Computed values

Compound  Space group  System  Method  Remark  Result
CsRbPdSi2  P3m1  -  r2SCAN meta-GGA  -  bulk modulus 19 GPa
cubic AgBC$_4$As$_4$  P-43m  -  DFT (PBEsol)  -  electron effective mass 1.64 electron masses
Mn5Fe2Ni7  P4/mmm  -  MEAM (force field)  without LO-TO splitting  highest zone-center phonon 305 cm⁻¹
orthorhombic Cs$_4$Ag$_2$PAs  Amm2  (100) biaxial strain, ε = +1.6%  HSE06 hybrid DFT  -  longest distance from Cs to its first shell of neighbours 4.532 Å; strain normal to the (100) plane -1.512 %
rhombohedral MgSbSe$_3$  R-3  -  SevenNet-0+D3(BJ) (machine-learned potential)  -  volume 25.6 Å³ per atom
Mn2SSe  I41/amd  on the lattice of Mg2SSe  r2SCAN meta-GGA  -  magnetic moment 2.49 μB per atom
rhombohedral Ta$_5$Sn$_2$C$_3$  R-3m  -  r2SCAN meta-GGA  -  formation energy -0.45 eV per atom
montroydite (HgO)  -  under uniaxial strain of -1.6% in the [010] direction  r2SCAN+D3(BJ)  -  longest distance from O to its first shell of neighbours 2.067 Å; mean transverse strain 0.356 %